GaS, two-dimensional crystal, same cell size and shape as GaSe by HSE06@PBE => ionisation energy 6.54 eV
WCrO6, two-dimensional crystal by DFT (PBE) (remark: doubtful) => ionisation energy 7.77 eV
CdSe, two-dimensional crystal by DFT (PBE) => ionisation energy 5.10 eV
ordered Hf0.5Zr0.5S2, two-dimensional crystal by HSE06@PBE => ionisation energy 7.00 eV
NiF2, two-dimensional crystal by PW91+U => ionisation energy 9.40 eV
PtTe2, two-dimensional crystal, biaxially strained in plane by +1% by DFT (PBEsol) => ionisation energy 4.86 eV
Sn2Ge2Se5S3, sheet by DFT-LDA (remark: doubtful) => ionisation energy 6.20 eV
ordered W0.5Mo0.5O3, two-dimensional crystal, uniaxially strained by +1.2% along a shortest lattice vector by DFT (PBE) (remark: doubtful) => ionisation energy 8.09 eV
InTe, sheet by HSE06 hybrid DFT => ionisation energy 5.86 eV
WTe2, two-dimensional crystal, biaxially strained in plane by +1% by HSEsol => ionisation energy 5.09 eV
BN, sheet by PBE0@PBE => ionisation energy 7.02 eV
ScAsSe2Te, two-dimensional crystal by PW91 (remark: doubtful) => ionisation energy 4.66 eV
GeP, sheet, -1.2% biaxial strain in its plane by HSE06@PBE => ionisation energy 5.88 eV
WS2, two-dimensional crystal by WC => ionisation energy 5.74 eV
WMoS4, sheet, +1% uniaxial strain along a shortest lattice vector by revPBE => ionisation energy 5.78 eV
MoO2, two-dimensional crystal by DFT (PBE) => ionisation energy 6.68 eV
HfTiS2Se2, two-dimensional crystal, uniaxially strained by +2.4% along a shortest lattice vector by PBEsol+SOC => ionisation energy 5.46 eV
HgBiSeS2, two-dimensional crystal by LAK => ionisation energy 5.18 eV
SnS2, two-dimensional crystal by r2SCAN meta-GGA => ionisation energy 7.12 eV
Sn3PbO4, two-dimensional crystal, uniaxial strain εyy = -1.6%, y in-plane and ⊥ shortest lattice vector by rSCAN (remark: doubtful) => ionisation energy 5.81 eV
ordered SnS0.5Se0.5, two-dimensional crystal by optB88-vdW (remark: doubtful: the k-points may have missed a band edge, or a crossing of bands) => ionisation energy 4.51 eV
ordered MoSe0.5Te1.5, two-dimensional crystal, uniaxially strained by -1% along a shortest lattice vector by DFT (PBE) (remark: doubtful) => ionisation energy 5.09 eV
Ge4S5Se3, sheet, on the lattice of Sn4S5Se3 by DFT (PBE) (remark: doubtful) => ionisation energy 6.15 eV
HfZrSiGeTe8, two-dimensional crystal by r2SCAN meta-GGA (remark: doubtful) => ionisation energy 4.99 eV
MoSSe, two-dimensional crystal by r2SCAN meta-GGA => ionisation energy 5.79 eV
ZrNCl, sheet, +1.5% uniaxial strain in its plane, at right angles to a shortest lattice vector by DFT (PBEsol) => ionisation energy 6.68 eV
InSb3Te6, two-dimensional crystal by SCAN (remark: doubtful) => ionisation energy 5.14 eV
Al2SeS, sheet, -0.75% biaxial strain in its plane by r2SCAN meta-GGA => ionisation energy 6.36 eV
ordered In0.5Ga0.5Se, two-dimensional crystal by DFT (PBE) => ionisation energy 5.89 eV
CrI3, two-dimensional crystal by DFT-LDA => ionisation energy 5.77 eV
WMo3SSe7, sheet, +2% biaxial strain in its plane by HSE06@PBE (remark: doubtful) => ionisation energy 5.64 eV
W2SSe3, sheet, +3% uniaxial strain in its plane, at right angles to a shortest lattice vector, other dimensions held by r2SCAN meta-GGA (remark: doubtful) => ionisation energy 5.34 eV